Simulation summary

bare RuAl(110) surface, surface Ru atom (bonded to 6 Al and 4 Ru, and to F and Si of the adsorbate; level with the adsorbate-free surface's top heavy atom) beside intact adsorbed SiF4, adsorbed at an areal density of 1.00/nm²
functional: r²SCAN ΔSCF on r²SCAN+rVV10 geometries
remark: its lab check passed, but had no case like this; partly dissociated, with a bond stretched by over 18%; at best metastable, as a reacted form is lower
Ru 3d5/2 binding energy shift relative to the substrate peak: -0.10 eV
Ru 3d5/2 XPS shift due to initial-state effects, measured from the substrate's own peak: 0.02 eV
final-state (screening) contribution to the Ru 3d5/2 binding energy shift from the substrate line: -0.12 eV